Al3PAs2 [I-4m2], (100) surface, 3.9 Å film | r²SCAN | E_vac − E_CBM: 3.66 eV
1T-PtSe2 [P-3m1, no. 164], ultrathin sheet, number of layers: 2 | GGA-PBE | E_vac − E_CBM: 4.45 eV
Cr2BrCl5, ultrathin sheet | GGA-PBEsol (remark: doubtful) | E_vac − E_CBM: 4.62 eV
(001) rutile-type SiO2 surface, 9.4 Å thick layer | LDA | E_vac − E_CBM: 4.39 eV; vs expt.: SiO2 (amorphous): electron affinity = 0.9 eV (298 K)
In2SeS [Cm, no. 8], ultrathin sheet, 1 monolayer | r²SCAN+D3(BJ)-ATM (remark: doubtful) | E_vac − E_CBM: 4.37 eV
hexagonal antiperovskite Ba3NSb [P63/mmc], (11-20) surface, 11.4 Å film | GGA-PBE | E_vac − E_CBM: 2.03 eV
(11-20) Ga4AlP5 surface [R3m, no. 160], 5.8 Å thick layer | GGA-PBEsol | E_vac − E_CBM: 5.14 eV
Sb2Se3 [Pnma], sheet, 2 layers | LDA | E_vac − E_CBM: 4.55 eV; vs expt.: Sb2Se3 (Pnma): electron affinity = 4.15 eV